DFT results

We ran r²SCAN+D4 on the InKO2(11-20) surface in P6_3/mmc, #194 (6.6 Å film) and found that its calculated minimum direct band gap is 2.489 eV.